Simulation summary

We ran EAM (force field) on the (001) surface of Cu4Al in P21/m (12.7 Å film) and found that its surface energy γ is 1.50 J m-2.